CoNiTa (space group P6_3/mmc), on the lattice of TaIrCo by r²SCAN => density of states within about 0.2 eV of the Fermi level 0.842 states/eV per atom, spin polarisation near the Fermi level 15.94 %, largest spin moment on one atom 0.329 μB
Bi2Mg (space group I4_122) by PET-OMAD-S (machine-learned potential) => formation energy 0.0 eV per atom